Calculated properties

At the PBEsol level, SnHf$_4$C$_2$Se (P$\bar{6}$m2, no. 187) shows a bulk modulus of 157 GPa.
At the PBEsol level, zinc-blende SiGe (F-43m) (at 3 GPa) shows a bulk modulus of 94 GPa.
At the PET-OMat-S (machine-learned potential) level, SrZrAu2 (P4/mmm) shows a bulk modulus of 64 GPa.
At the rVV10 level, Ga$_4$Ge$_4$TeS$_3$ (Pm, no. 6) shows a bulk modulus of 35 GPa.